Calculated properties

## ordered Cd₀.₅Zn₀.₅Se₀.₂₅Te₀.₇₅ [Pmm2, No. 25]
PET-OMat-S+D3(BJ) (machine-learned potential) results
aggregate shear-wave velocity VS: 1.745 km/s
ΘD (elastic): 188.0 K

## KCsSe [P4/nmm, No. 129]
GGA-PBEsol results
aggregate shear-wave velocity VS: 1.390 km/s
ΘD (elastic): 137.1 K

## Fe₆BGe₂ [P-62m, No. 189]
GGA-PBEsol results
aggregate shear-wave velocity VS: 3.281 km/s
ΘD (elastic): 491.2 K

## AlNi₂Mg [P6₃/mmc, No. 194]
HSE results
aggregate shear-wave velocity VS: 3.030 km/s
ΘD (elastic): 419.7 K

## NiSr₂O₃I [P4/nmm, No. 129]
r²SCAN results
aggregate shear-wave velocity VS: 1.991 km/s
ΘD (elastic): 250.0 K

## Fe₄ReV₅ [P4/mmm, No. 123]
r²SCAN results
remark: doubtful
aggregate shear-wave velocity VS: 3.448 km/s
ΘD (elastic): 483.0 K

## Li2SnS2Se [Cmc21]
GGA-PBEsol results
aggregate shear-wave velocity VS: 1.915 km/s
ΘD (elastic): 224.2 K

## Y₄La [I4/m, No. 87]
r²SCAN results
aggregate shear-wave velocity VS: 1.867 km/s
ΘD (elastic): 191.3 K

## AuRbTeSe₂ [C2/c, No. 15]
GGA-PBEsol results
aggregate shear-wave velocity VS: 1.167 km/s
ΘD (elastic): 124.8 K

## ordered AlAs₀.₈Sb₀.₂ [I-4, No. 82]
vdW-DF2 results
aggregate shear-wave velocity VS: 3.212 km/s
ΘD (elastic): 356.4 K

## GaPt₂Cr [P4/mmm, No. 123]
r²SCAN results
aggregate shear-wave velocity VS: 2.421 km/s
ΘD (elastic): 328.5 K

## AuPd₃Lu [P-1, No. 2]
PET-OMAD-S (machine-learned potential) results
aggregate shear-wave velocity VS: 1.857 km/s
ΘD (elastic): 243.4 K